ZnIn₂SiO₆ (R-3) by SevenNet-l3i5 (machine-learned potential) → minimum optical phonon frequency ω_min at the Γ point (imaginary modes negative) 110.7 cm⁻¹
ZrTaC₂ (R-3m), [0001] axis strained by +2%, remaining dimensions unchanged by DFT-PBE → electronic DOS in a window of about ±0.2 eV centered on the Fermi energy 0.284 states/eV per atom, mean Fermi speed 7.337 10⁵ m/s